{"compound": "HfZrO4", "space_group": "Pc", "system": "La–H complex (La_Hf–H_i), polar orthorhombic phase, Hf and Zr in alternate (001) planes, charge +1, spin 1/2, about C1 symmetry, nucleus: Zr with 7 O at 2.02 to 2.30 Å, 4.01 Å from the atom with the most spin", "method": "PBEsol on HSE06 geometries", "remark": "a lower, rearranged state exists; the isotropic part is numerically unsure by about 3 MHz; the isotropic part lacks core polarization", "isotropic hyperfine parameter a for zirconium-91 [MHz]": -8.92}
{"compound": "monoclinic ZrO2", "space_group": "P21/c", "system": "C on O's site next to Cl on O's site, charge -2, spin 1/2, on the O site with 4 Zr at a mean 2.21 Å and the O site with 3 Zr at a mean 2.09 Å, about C1 symmetry, nucleus: Zr with 6 O at 2.11 to 2.28 Å and 1 Cl at 2.41 Å, with the most spin", "method": "PBEsol on HSE06 geometries", "remark": "hardly checked against measurements for such a metal; much of the isotropic part may be the PAW potential's error; the isotropic part is numerically unsure by about 3 MHz; the orbital term is left out, and may be large; the isotropic part lacks core polarization", "isotropic hyperfine parameter a for zirconium-91 [MHz]": 34.8}